Simulation summary

According to r2SCAN+rVV10, a Ce1 O4 Th1(21-30) slab [P6₃mc] has a γ_surf of 1.26 J/m^2. According to HSE06, Pb7 S24 Tc1 [Cm] has a calculated direct band gap of 0.40 eV. According to HSE06, F2 O1 Rb6 Se1 [R-3] has a calculated electronic band gap of 2.01 eV. According to r2SCAN+rVV10, GaAlO3 [Pna21] has a m*_DOS,e of 0.34 m0, a m*_DOS,h of 12.95 m0, a smallest vertical gap to the next band up among states near the conduction band edge of 2.14 eV, an effective electron mass mn* in the direction of lowest mass of 0.34 m0, a largest principal value of the conduction-band effective mass tensor of 0.34 m0 and an abs(Ec↑ − Ec↓) of 0.00 eV. According to PBEsol, a N2 Pt1 Re1(10-10) slab [P6₃/mmc] has an electron work function of 5.34 eV. According to HSE06, Ge1 Hf1 Na2 O5 [P4/nmm] has a calculated direct band gap of 5.85 eV. According to HSE06, As2 Ga12 P9 Sb1 [Cm] has a calculated electronic band gap of 1.30 eV. According to r2SCAN, Hg2 Mg5 Rh4 [R-3m] has a ΔEf of -0.38 eV/atom.